When AgCu2Sn (Pm) (+3.6% uniaxial strain along [001], other dimensions held) is calculated with r2SCAN meta-GGA, the N(E) within ~0.2 eV of EF is 0.230 states/eV per atom and the applied uniaxial stress (σ > 0 for tension) is 3.579 GPa.
When Sr2LiRbCl6 (P4/mmm) (at a pressure of 3 GPa) is calculated with DFT (PBE), the theoretical lowest direct band-gap energy E_dir is 4.302 eV.